Relaxed structures from a DFT study of an adatom of K on free-standing monolayer 1T-SnSe2

They can include metastable forms and reference structures, such as a clean host or a free molecule. Learned potentials proposed many of the starting structures, and made any amorphous part.

A slab (KSe72Sn36, charge -1), relaxed in r2SCAN+rVV10:
109
Lattice="22.8928 0 0 -11.4464 19.8258 0 0 0 19" pbc="T T F"
Se 1.955 1.127 6.79
Se 5.731 1.125 6.812
Se 9.563 1.113 6.841
Se 13.329 1.113 6.837
Se 17.165 1.125 6.805
Se 20.941 1.127 6.787
Se 0.002 4.407 6.823
Se 3.841 4.399 6.809
Se 7.646 4.415 6.834
Se 11.446 4.391 6.84
Se 15.247 4.415 6.829
Se 19.055 4.399 6.805
Se -1.889 7.727 6.836
Se 1.891 7.726 6.836
Se 5.747 7.726 6.838
Se 9.525 7.719 6.841
Se 13.368 7.72 6.84
Se 17.147 7.728 6.837
Se 7.63 10.988 6.839
Se 11.447 10.999 6.835
Se 15.265 10.99 6.842
Se -5.701 14.327 6.844
Se 5.702 14.326 6.837
Se 9.558 14.301 6.81
Se 13.338 14.302 6.813
Se -7.629 17.622 6.829
Se -3.811 17.601 6.844
Se 3.811 17.599 6.836
Se 7.632 17.622 6.823
Se 11.449 17.571 6.79
Se -3.815 11.017 6.853
Se 0 10.999 6.853
Se 3.816 11.015 6.851
Se -1.923 14.328 6.857
Se 1.923 14.328 6.853
Se -0.001 17.623 6.853
Sn 0 0 8.302
Sn 3.851 0.016 8.367
Sn 7.644 0.002 8.416
Sn 11.447 0.001 8.425
Sn 15.251 0.001 8.407
Sn 19.043 0.016 8.361
Sn 1.94 3.328 8.362
Sn 5.746 3.317 8.4
Sn 9.545 3.308 8.42
Sn 13.349 3.307 8.417
Sn 17.149 3.317 8.393
Sn 20.955 3.327 8.361
Sn -3.822 6.619 8.406
Sn 0.001 6.619 8.409
Sn 3.823 6.62 8.41
Sn 7.636 6.613 8.42
Sn 11.447 6.609 8.424
Sn 15.258 6.613 8.417
Sn -5.722 9.914 8.426
Sn -1.907 9.916 8.428
Sn 1.909 9.916 8.428
Sn 5.724 9.914 8.424
Sn 9.538 9.907 8.421
Sn 13.356 9.908 8.422
Sn -7.625 13.207 8.417
Sn -3.813 13.216 8.433
Sn 0.001 13.218 8.437
Sn 3.814 13.216 8.429
Sn 7.626 13.207 8.411
Sn 11.447 13.193 8.401
Sn -5.714 16.518 8.418
Sn -1.905 16.521 8.433
Sn 1.906 16.521 8.429
Sn 5.716 16.517 8.409
Sn 9.535 16.483 8.363
Sn 13.359 16.483 8.367
Se 0 2.243 9.936
Se -9.505 18.706 9.94
Se 9.505 18.706 9.937
Se 3.808 2.2 9.96
Se 7.628 2.227 9.994
Se 11.448 2.204 10
Se 15.268 2.226 9.988
Se 19.085 2.2 9.955
Se -1.891 5.483 9.976
Se 1.892 5.483 9.977
Se 5.74 5.494 9.992
Se 9.522 5.498 10.002
Se 13.374 5.497 10
Se 17.154 5.492 9.988
Se -3.815 8.826 10.004
Se 0.001 8.804 10.002
Se 3.817 8.827 10.004
Se 7.631 8.812 10.001
Se 11.447 8.832 10.003
Se 15.263 8.811 10.001
Se -5.709 12.106 10.009
Se -1.924 12.105 10.015
Se 1.927 12.106 10.013
Se 5.71 12.108 10.005
Se 9.56 12.109 9.994
Se 13.333 12.109 9.996
Se -7.644 15.448 9.985
Se -3.82 15.424 10.009
Se 0.002 15.441 10.015
Se 3.822 15.425 10.003
Se 7.644 15.448 9.978
Se 11.446 15.43 9.961
Se -5.753 18.724 9.984
Se -1.892 18.719 10.008
Se 1.896 18.719 10.004
Se 5.754 18.723 9.976
K 0.003 -0.001 12.213

A slab (KSe72Sn36, charge -1), relaxed in r2SCAN+rVV10:
109
Lattice="22.8928 0 0 -11.4464 19.8258 0 0 0 19" pbc="T T F"
Se 1.941 1.121 6.786
Se 5.713 1.11 6.801
Se 9.558 1.109 6.809
Se 13.33 1.111 6.8
Se 17.186 1.119 6.787
Se 20.959 1.116 6.793
Se 0.013 4.409 6.791
Se 3.849 4.401 6.769
Se 7.642 4.408 6.799
Se 11.439 4.388 6.796
Se 15.231 4.423 6.771
Se 19.07 4.383 6.785
Se -1.885 7.72 6.805
Se 1.893 7.726 6.798
Se 5.749 7.726 6.796
Se 9.525 7.719 6.798
Se 13.366 7.726 6.796
Se 17.149 7.727 6.798
Se -3.813 11.015 6.817
Se 0.001 10.995 6.814
Se 3.817 11.015 6.81
Se 7.631 10.986 6.797
Se 11.451 11.005 6.8
Se 15.265 10.996 6.809
Se -5.702 14.329 6.816
Se -1.923 14.329 6.819
Se 1.926 14.329 6.816
Se 5.703 14.324 6.801
Se 9.56 14.294 6.771
Se 13.342 14.324 6.803
Se -7.629 17.622 6.812
Se -3.813 17.6 6.816
Se 0.002 17.622 6.819
Se 3.819 17.599 6.808
Se 7.635 17.611 6.794
Se 11.447 17.585 6.787
Sn -1.905 3.323 8.341
Sn 1.96 3.331 8.327
Sn 17.12 3.334 8.325
Sn 9.543 16.464 8.329
Sn -11.428 19.816 8.34
Sn 7.617 19.815 8.343
Sn 3.83 -0.001 8.379
Sn 7.637 -0.001 8.39
Sn 11.444 -0.001 8.39
Sn 15.251 0.001 8.377
Sn 5.743 3.308 8.371
Sn 9.54 3.305 8.385
Sn 13.338 3.308 8.371
Sn -3.821 6.619 8.374
Sn 0.01 6.621 8.376
Sn 3.83 6.62 8.37
Sn 7.637 6.61 8.379
Sn 11.444 6.611 8.38
Sn 15.252 6.622 8.37
Sn -5.722 9.917 8.388
Sn -1.907 9.916 8.392
Sn 1.912 9.916 8.388
Sn 5.726 9.912 8.384
Sn 9.54 9.908 8.38
Sn 13.355 9.912 8.384
Sn -7.626 13.214 8.391
Sn -3.813 13.217 8.398
Sn 0.001 13.217 8.396
Sn 3.815 13.213 8.39
Sn 7.628 13.2 8.373
Sn 11.454 13.199 8.372
Sn -9.53 16.51 8.38
Sn -5.717 16.519 8.396
Sn -1.906 16.52 8.399
Sn 1.906 16.52 8.395
Sn 5.718 16.508 8.38
Se 0.015 2.24 9.928
Se 3.811 2.214 9.94
Se 15.27 2.239 9.944
Se 19.066 2.211 9.924
Se -1.885 5.48 9.95
Se 1.897 5.486 9.942
Se 17.144 5.485 9.942
Se 7.645 15.441 9.945
Se 11.436 15.419 9.942
Se 9.515 18.696 9.93
Se 7.631 2.226 9.966
Se 11.45 2.205 9.963
Se 5.743 5.496 9.954
Se 9.523 5.499 9.962
Se 13.374 5.497 9.953
Se -3.815 8.826 9.968
Se 0.003 8.805 9.966
Se 3.818 8.828 9.964
Se 7.633 8.81 9.959
Se 11.447 8.83 9.962
Se 15.264 8.808 9.962
Se -5.705 12.103 9.975
Se -1.922 12.104 9.978
Se 1.928 12.104 9.974
Se 5.711 12.105 9.966
Se 9.559 12.105 9.956
Se 13.335 12.105 9.967
Se -7.635 15.442 9.972
Se -3.814 15.42 9.978
Se 0.004 15.439 9.979
Se 3.823 15.421 9.969
Se -9.524 18.717 9.954
Se -5.744 18.719 9.972
Se -1.888 18.716 9.976
Se 1.896 18.718 9.971
Se 5.759 18.72 9.953
K 20.995 1.094 12.231

A slab (KSe72Sn36, charge -2, net moment 1 μB), relaxed in r2SCAN+rVV10:
109
Lattice="22.8928 0 0 -11.4464 19.8258 0 0 0 19" pbc="T T F"
Se 1.943 1.105 6.806
Se 5.722 1.112 6.842
Se 17.174 1.105 6.819
Se 20.96 1.117 6.82
Se -0.001 4.423 6.819
Se 3.867 4.416 6.806
Se 15.214 4.434 6.824
Se 19.078 4.401 6.822
Se 1.899 7.726 6.844
Se 7.641 10.987 6.847
Se 5.704 14.318 6.839
Se 9.556 14.269 6.8
Se 13.346 14.316 6.839
Se -7.636 17.627 6.842
Se 3.825 17.609 6.846
Se 7.616 17.616 6.814
Se 11.462 17.592 6.804
Se 9.557 1.102 6.861
Se 13.329 1.114 6.853
Se 7.64 4.416 6.856
Se 11.446 4.399 6.862
Se -1.891 7.709 6.851
Se 5.751 7.715 6.85
Se 9.53 7.715 6.865
Se 13.36 7.713 6.861
Se 17.148 7.726 6.855
Se -3.824 11.017 6.864
Se 0.009 11.002 6.858
Se 3.81 11.016 6.856
Se 11.443 11.001 6.854
Se 15.272 10.998 6.86
Se -5.704 14.314 6.855
Se -1.92 14.326 6.862
Se 1.922 14.316 6.855
Se -3.801 17.61 6.855
Se -0.008 17.63 6.863
Sn 1.962 3.333 8.348
Sn 9.541 16.46 8.344
Sn 3.831 0.001 8.408
Sn 7.636 -0.001 8.436
Sn 11.444 -0.002 8.443
Sn 15.25 0.002 8.422
Sn -1.905 3.326 8.37
Sn 5.743 3.309 8.419
Sn 9.54 3.304 8.449
Sn 13.338 3.307 8.433
Sn 17.118 3.334 8.364
Sn -3.822 6.618 8.426
Sn 0.01 6.621 8.419
Sn 3.829 6.621 8.419
Sn 7.637 6.61 8.444
Sn 15.252 6.622 8.433
Sn -5.723 9.916 8.443
Sn -1.906 9.915 8.44
Sn 1.911 9.916 8.435
Sn 5.725 9.912 8.438
Sn 9.54 9.908 8.441
Sn 13.355 9.912 8.447
Sn -7.627 13.214 8.434
Sn -3.813 13.217 8.442
Sn 0.001 13.217 8.439
Sn 3.815 13.213 8.432
Sn 7.627 13.199 8.413
Sn 11.453 13.198 8.414
Sn -9.532 16.509 8.407
Sn -5.718 16.519 8.432
Sn -1.906 16.519 8.441
Sn 1.907 16.52 8.437
Sn 5.718 16.506 8.413
Sn -11.427 19.815 8.357
Sn 7.614 19.813 8.368
Sn 11.444 6.61 8.452
Se 9.521 18.699 9.948
Se 0.013 2.23 9.95
Se 3.817 2.205 9.976
Se 7.616 2.214 10.021
Se 11.459 2.195 10.025
Se 15.263 2.226 9.996
Se 19.073 2.205 9.954
Se -1.886 5.476 9.992
Se 1.899 5.494 9.983
Se 5.734 5.495 10.007
Se 9.523 5.508 10.032
Se 13.374 5.496 10.019
Se 17.15 5.494 9.997
Se -3.823 8.817 10.023
Se 0.013 8.799 10.015
Se 3.808 8.82 10.017
Se 7.639 8.808 10.022
Se 11.438 8.826 10.031
Se 15.275 8.806 10.024
Se -5.708 12.109 10.022
Se -1.919 12.116 10.024
Se 1.925 12.107 10.019
Se 5.714 12.12 10.014
Se 9.555 12.113 10.003
Se 13.337 12.123 10.018
Se -7.649 15.438 10.009
Se -3.808 15.416 10.02
Se -0.005 15.43 10.023
Se 3.834 15.417 10.01
Se 7.637 15.434 9.977
Se 11.445 15.418 9.972
Se -9.532 18.72 9.977
Se -5.747 18.731 10.01
Se -1.893 18.714 10.023
Se 1.901 18.728 10.02
Se 5.761 18.72 9.987
K 21 1.089 12.2

A slab (KSe72Sn36, charge -2, net moment 1 μB), relaxed in r2SCAN+rVV10:
109
Lattice="22.8928 0 0 -11.4464 19.8258 0 0 0 19" pbc="T T F"
Se 1.947 1.136 6.821
Se 5.745 1.121 6.85
Se 17.149 1.132 6.845
Se 20.951 1.122 6.811
Se 3.836 4.408 6.849
Se 19.041 4.41 6.846
Se 9.548 14.301 6.85
Se 11.437 17.574 6.821
Se 9.558 1.118 6.892
Se 13.334 1.108 6.885
Se 0.013 4.407 6.855
Se 7.657 4.411 6.883
Se 11.438 4.395 6.893
Se 15.252 4.412 6.878
Se -1.899 7.736 6.883
Se 1.9 7.725 6.88
Se 5.741 7.732 6.888
Se 9.534 7.714 6.891
Se 13.361 7.724 6.893
Se 17.155 7.725 6.886
Se -3.806 11.012 6.904
Se -0.008 11.004 6.904
Se 3.823 11.011 6.9
Se 7.621 10.99 6.888
Se 11.456 10.991 6.884
Se 15.258 10.991 6.892
Se -5.706 14.329 6.89
Se -1.914 14.323 6.905
Se 1.913 14.332 6.904
Se 5.707 14.318 6.88
Se 13.348 14.291 6.85
Se -7.613 17.613 6.861
Se -3.815 17.604 6.89
Se 0.007 17.618 6.903
Se 3.798 17.604 6.882
Se 7.637 17.612 6.855
Sn 0 0.001 8.329
Sn 3.853 0.015 8.398
Sn 19.042 0.017 8.391
Sn 1.941 3.329 8.395
Sn 5.745 3.316 8.446
Sn 17.149 3.317 8.439
Sn 20.953 3.328 8.392
Sn 11.448 13.193 8.447
Sn 9.534 16.481 8.396
Sn 13.36 16.483 8.399
Sn 7.644 0.001 8.463
Sn 11.447 0 8.478
Sn 15.251 0 8.455
Sn 9.545 3.307 8.473
Sn 13.35 3.307 8.47
Sn -3.821 6.62 8.456
Sn 0 6.617 8.452
Sn 3.823 6.62 8.457
Sn 7.636 6.612 8.472
Sn 11.448 6.609 8.477
Sn 15.258 6.613 8.47
Sn -5.722 9.914 8.479
Sn -1.907 9.916 8.48
Sn 1.909 9.915 8.478
Sn 5.724 9.914 8.476
Sn 9.539 9.908 8.472
Sn 13.356 9.907 8.474
Sn -7.625 13.207 8.463
Sn -3.813 13.216 8.485
Sn 0.001 13.218 8.489
Sn 3.814 13.216 8.478
Sn 7.626 13.206 8.457
Sn -5.714 16.517 8.461
Sn -1.905 16.521 8.484
Sn 1.906 16.52 8.479
Sn 5.716 16.518 8.452
Se 0.009 2.243 9.966
Se 3.793 2.203 10
Se 7.635 2.221 10.044
Se 15.278 2.22 10.037
Se 19.078 2.203 9.995
Se -1.899 5.484 10.02
Se 1.9 5.474 10.019
Se 5.731 5.497 10.044
Se 17.164 5.486 10.038
Se 9.552 12.115 10.044
Se 13.341 12.105 10.045
Se -7.638 15.444 10.025
Se 7.657 15.444 10.019
Se 11.435 15.439 10
Se -9.507 18.708 9.973
Se -5.747 18.72 10.025
Se 5.748 18.73 10.02
Se 9.509 18.698 9.966
Se 11.44 2.208 10.055
Se 9.53 5.493 10.055
Se 13.366 5.502 10.056
Se -3.806 8.82 10.056
Se -0.007 8.806 10.052
Se 3.825 8.822 10.054
Se 7.624 8.816 10.054
Se 11.455 8.827 10.056
Se 15.255 8.815 10.056
Se -5.718 12.112 10.062
Se -1.916 12.1 10.068
Se 1.92 12.11 10.067
Se 5.719 12.104 10.054
Se -3.83 15.429 10.059
Se 0.01 15.437 10.067
Se 3.817 15.43 10.052
Se -1.901 18.724 10.062
Se 1.905 18.713 10.055
K 0.001 0 12.189

A slab (KSe72Sn36, charge +1), relaxed in rev-vdW-DF2:
109
Lattice="23.0873 0 0 -11.5437 19.9942 0 0 0 19" pbc="T T F"
Se 1.935 1.117 6.67
Se 5.784 1.12 6.662
Se 9.622 1.111 6.667
Se 13.463 1.111 6.664
Se 17.302 1.12 6.655
Se 21.153 1.117 6.667
Se 0.001 4.43 6.683
Se 3.862 4.449 6.661
Se 7.704 4.448 6.66
Se 11.542 4.444 6.658
Se 15.382 4.448 6.654
Se 19.225 4.449 6.655
Se -1.922 7.773 6.672
Se 1.924 7.772 6.674
Se 5.774 7.778 6.666
Se 9.62 7.774 6.658
Se 13.466 7.775 6.656
Se 17.314 7.778 6.661
Se -3.847 11.109 6.672
Se 0.001 11.107 6.677
Se 3.847 11.108 6.674
Se 7.694 11.104 6.664
Se 11.543 11.098 6.655
Se 15.393 11.105 6.662
Se -5.773 14.444 6.673
Se -1.925 14.441 6.678
Se 1.924 14.441 6.677
Se 5.773 14.442 6.672
Se 9.621 14.425 6.656
Se 13.466 14.425 6.657
Se -7.706 17.78 6.685
Se -3.851 17.774 6.676
Se 0 17.772 6.675
Se 3.85 17.773 6.672
Se 7.707 17.779 6.681
Se 11.544 17.761 6.668
Sn -0.001 0 8.22
Sn 3.881 0.015 8.257
Sn 7.71 0.002 8.27
Sn 11.543 0 8.271
Sn 15.377 0.002 8.265
Sn 19.204 0.016 8.251
Sn 5.795 3.346 8.261
Sn 9.627 3.336 8.264
Sn 13.461 3.336 8.261
Sn 17.293 3.346 8.255
Sn 1.954 3.354 8.256
Sn 21.133 3.354 8.251
Sn 0 6.675 8.275
Sn 3.856 6.676 8.269
Sn 7.702 6.669 8.264
Sn 11.544 6.665 8.26
Sn 15.385 6.669 8.259
Sn 19.231 6.676 8.264
Sn -5.772 9.997 8.266
Sn -1.924 10.001 8.275
Sn 1.924 10.001 8.277
Sn 5.772 9.997 8.27
Sn 9.619 9.989 8.261
Sn 13.468 9.99 8.259
Sn -7.69 13.316 8.265
Sn -3.845 13.327 8.276
Sn 0 13.329 8.28
Sn 3.845 13.328 8.277
Sn 7.69 13.316 8.266
Sn 11.544 13.303 8.255
Sn 9.616 16.624 8.252
Sn 13.471 16.624 8.253
Sn -5.763 16.657 8.277
Sn -1.921 16.66 8.279
Sn 1.921 16.66 8.277
Sn 5.763 16.657 8.273
Se -0.001 2.217 9.854
Se 3.849 2.223 9.865
Se 7.697 2.224 9.869
Se 11.545 2.223 9.869
Se 15.392 2.224 9.864
Se 19.238 2.222 9.86
Se -1.929 5.548 9.868
Se 1.926 5.549 9.871
Se 5.774 5.554 9.868
Se 9.621 5.555 9.866
Se 13.468 5.555 9.863
Se 17.313 5.554 9.862
Se -3.849 8.885 9.873
Se -0.001 8.885 9.879
Se 3.849 8.886 9.876
Se 7.697 8.887 9.869
Se 11.544 8.886 9.863
Se 15.391 8.886 9.865
Se -5.774 12.217 9.873
Se -1.925 12.218 9.881
Se 1.924 12.218 9.881
Se 5.773 12.219 9.875
Se 9.622 12.217 9.864
Se 13.466 12.217 9.863
Se -7.703 15.55 9.87
Se 11.543 15.549 9.861
Se -3.849 15.551 9.881
Se 0 15.551 9.882
Se 3.85 15.552 9.88
Se 7.702 15.551 9.868
Se -9.625 18.885 9.856
Se -5.775 18.889 9.873
Se -1.924 18.885 9.878
Se 1.925 18.885 9.875
Se 5.775 18.889 9.867
Se 9.622 18.886 9.852
K 11.518 19.986 12.346

A slab (KSe72Sn36, net moment 1 μB), relaxed in rev-vdW-DF2:
109
Lattice="23.0873 0 0 -11.5437 19.9942 0 0 0 19" pbc="T T F"
Se 1.937 1.104 6.707
Se 5.792 1.122 6.716
Se 9.625 1.103 6.734
Se 13.461 1.113 6.734
Se 17.296 1.111 6.712
Se 21.15 1.119 6.711
Se -0.012 4.443 6.729
Se 11.551 4.45 6.733
Se 3.877 4.46 6.712
Se 7.699 4.455 6.726
Se 15.37 4.455 6.726
Se 19.229 4.46 6.712
Se -1.925 7.767 6.736
Se 1.924 7.777 6.736
Se 5.776 7.77 6.732
Se 9.622 7.774 6.733
Se 13.466 7.766 6.733
Se 17.311 7.78 6.735
Se -3.856 11.114 6.743
Se 0.008 11.114 6.744
Se 3.838 11.113 6.74
Se 7.702 11.107 6.732
Se 11.535 11.099 6.725
Se 15.402 11.107 6.734
Se -5.772 14.429 6.737
Se -1.924 14.44 6.747
Se 1.923 14.43 6.744
Se 5.771 14.439 6.735
Se 9.62 14.406 6.712
Se 13.468 14.417 6.715
Se -7.712 17.782 6.732
Se -3.838 17.778 6.737
Se -0.009 17.777 6.742
Se 3.855 17.778 6.735
Se 7.69 17.783 6.729
Se 11.556 17.765 6.707
Sn 0 0 8.254
Sn 3.884 0.017 8.3
Sn 7.709 0.001 8.332
Sn 11.543 0 8.341
Sn 15.377 0.002 8.33
Sn 19.203 0.015 8.297
Sn 5.794 3.345 8.32
Sn 9.626 3.335 8.335
Sn 13.461 3.335 8.335
Sn 17.293 3.345 8.319
Sn 1.955 3.355 8.296
Sn 21.132 3.356 8.297
Sn -3.856 6.676 8.331
Sn 0 6.674 8.333
Sn 3.855 6.676 8.33
Sn 7.701 6.669 8.334
Sn 11.543 6.665 8.338
Sn 15.386 6.669 8.335
Sn -5.772 9.997 8.341
Sn -1.924 10 8.344
Sn 1.924 10.001 8.343
Sn 5.771 9.997 8.339
Sn 9.619 9.99 8.334
Sn 13.468 9.99 8.335
Sn -7.69 13.317 8.332
Sn -3.845 13.328 8.345
Sn 0 13.33 8.349
Sn 3.845 13.328 8.343
Sn 7.69 13.317 8.329
Sn 11.543 13.304 8.319
Sn 9.616 16.623 8.296
Sn 13.471 16.622 8.299
Sn -5.765 16.658 8.336
Sn -1.922 16.66 8.345
Sn 1.921 16.66 8.343
Sn 5.764 16.657 8.332
Se -0.01 2.215 9.894
Se 3.856 2.214 9.915
Se 7.684 2.218 9.933
Se 11.553 2.217 9.941
Se 15.385 2.217 9.933
Se 19.254 2.214 9.914
Se -1.926 5.543 9.925
Se 1.927 5.556 9.926
Se 5.77 5.552 9.93
Se 9.619 5.564 9.939
Se 13.468 5.553 9.938
Se 17.316 5.562 9.933
Se -3.856 8.878 9.944
Se 0.009 8.876 9.945
Se 3.84 8.879 9.942
Se 7.704 8.882 9.941
Se 11.535 8.882 9.939
Se 15.399 8.881 9.942
Se -5.774 12.22 9.944
Se 1.925 12.218 9.948
Se 5.774 12.23 9.942
Se 9.621 12.221 9.93
Se 13.465 12.231 9.933
Se -7.717 15.548 9.929
Se -3.843 15.549 9.947
Se 3.861 15.549 9.944
Se 7.695 15.548 9.925
Se 11.555 15.548 9.915
Se -9.622 18.884 9.895
Se -5.78 18.903 9.929
Se -1.926 18.885 9.943
Se 1.927 18.895 9.944
Se 5.779 18.89 9.924
Se 9.621 18.895 9.894
Se -1.925 12.227 9.95
Se -0.008 15.548 9.95
K -0.004 0.022 12.293
